Crystal  Space group  Functional  Resistivity × MFP, worst axis [×10⁻¹⁶ Ω m²]
SrLa8Co4  No. 87  r2SCAN meta-GGA  38.5